Cs4HgP2 (space group R-3m) / GAM / computed minimum vertical band gap 0.708 eV